Simulation summary

According to r2SCAN+rVV10, the etch step (*O)2SiF2 + HF(g) → (*O)SiF3 + *OH (HF breaking the Si-O back bond) on non-crystalline SiO₂ bearing 4.1 fluorine atoms per nm² (at the Si atom initially bonded to two F (1.56, 1.58 Å) and two O (1.60, 1.61 Å), 1.61 Å bond cleaved, 1.45 nm² surface cell) (remark: not checked against measurements; one patch of a glass that a learned potential made; one site of one small amorphous model; the surface is metastable, as it has a lower form) has a reactant adsorption energy (negative if bound) of -0.35 eV and a product energy minus the sum of the isolated reactant energies of -0.39 eV.